Calculated properties

Calculations on neutral Cu<sub>i</sub> in wurtzite BP [P6<sub>3</sub>mc] (36-atom cell) with PBE yield a largest host-atom relaxation distance of 0.076 angstrom.
Calculations on neutral Cu<sub>i</sub> in α-cristobalite SiO<sub>2</sub> (24-atom cell) with PBEsol yield a largest host-atom relaxation distance of 0.046 angstrom.
Calculations on neutral C<sub>i</sub> in CuAl<sub>2</sub> [P-3m1] (27-atom cell) with PBEsol yield a largest host-atom relaxation distance of 0.109 angstrom.
Calculations on a neutral O vacancy (site 6 of 6) in HfZr3O8 [Pmm2] (24-atom cell) with PBE yield a largest host-atom relaxation distance of 0.097 angstrom.
Calculations on neutral H<sub>i</sub> in wurtzite GaP (36-atom cell) with PBE yield a largest host-atom relaxation distance of 0.742 angstrom.
Calculations on a neutral Ga interstitial in InGaPAs [R3m] (28-atom cell) with LDA yield a largest host-atom relaxation distance of 1.312 angstrom.
With PBEsol, we obtain for neutral Ge<sub>i</sub> in ordered Si<sub>0.5</sub>Ge<sub>0.5</sub> [Pmna] (under -3% of biaxial strain in the (001) plane, 32-atom cell) a largest host-atom relaxation distance of 1.481 angstrom.
With PBE, we obtain for neutral H<sub>i</sub> in B1 CdO (32-atom cell) a largest host-atom relaxation distance of 0.198 angstrom.